Simulation summary

DFT (LDA) predicts that LaPd4Zn (F-43m) (remark: doubtful: it includes the strain energy of another functional's geometry) has a ΔE (vs. Cmmm phase) of 122.6 meV per atom.
MS0 gives Co3Pt5 (Pmm2, No. 25) a net magnetization of 0.87 μB per atom.
hybrid DFT (HSE06) predicts that In3GaAs3Bi (P4/mmm, No. 123) has an electronic DOS in a window of about ±0.2 eV centered on the Fermi energy of 0.425 states/eV per atom.
MS-PBEl gives Mg4La2AuAg (Amm2) (Amm2 order with 44% unlike pairs) an electronic DOS in a window of about ±0.4 eV centered on the Fermi energy of 0.629 states/eV per atom.
PET-OMat-S (machine-learned potential) gives CaLi2SiTe4 (I-42m) (remark: without LO-TO splitting) a highest phonon wavenumber at q = 0 (without LO–TO splitting) of 345 cm^-1.
MACE-MPA-0 (machine-learned potential) predicts that Ba3Bi2C7 (I4/mmm) has a formation energy of 1.89 eV/atom.
DFT (PBEsol) predicts that RuZn (Pm-3m) (remark: doubtful) has an electronic DOS in a window of about ±0.2 eV centered on the Fermi energy of 1.228 states/eV per atom, a mean magnitude of the group velocity on the Fermi surface of 3.981 10⁵ m/s and a maximum spin magnetic moment on a single atom of 0.707 μB.
DFT (r2SCAN) predicts that Ca2ZrPbO6 (P2_1/c, No. 14) has a formation energy of -2.81 eV/atom.